First-principles data

| Formula | System | Method | Remark | Result |
|---|---|---|---|---|
| V_O with 2 H added near the interface of Al2O3 on Ga-terminated GaAs(001) | 0.1 Å into the amorphous Al2O3 from interface 1, the upper cation-terminated (001) face of GaAs against Al2O3 | HISS | one site in one model; a metastable level in HSE06; the passivant doesn't stay bonded at the defect; includes a wider rearrangement of the stack; the same calculation in HSE06 missed its lab check | transition level above valence band of GaAs (+4/+3) 0.76 eV; transition level above valence band of GaAs (+3/+2) 0.27 eV |
| arsenic dangling bond with three Ga neighbours plus an added F atom, near the interface of a HfO2 on GaAs(110) stack | 1.1 Å inside GaAs from its lower (110) interface with HfO2 (interface 2) | HISS | one site in one model; a lower structure may be missing; the passivant doesn't stay bonded at the defect; the defect moves or rebonds away from this site; its depth differs with its charge; the same calculation in HSE06 missed its lab check | transition level above valence band of GaAs (-1/-2) 0.54 eV |